DFT results

Within MACE-MPA-0 (machine-learned potential), PbZr₂Ba₃O₉ in #164 (under biaxial strain of -0.75% in the (0001) plane) is found to have a volume of 15.6 Å³ per atom.

Within GGA-PBEsol, LuBaO₆I in #149 is found to have a volume of 16.3 Å³ per atom.

Mg3ZnO4 in P-6m2 (+1.5% biaxial strain in the (0001) plane) was studied in r²SCAN, where its volume equals 11.3 Å³ per atom.

Within GGA-PBEsol, In₂CoSc₃ in #123 (under biaxial strain of -2.4% in the (110) plane) is found to have a volume of 18.7 Å³ per atom.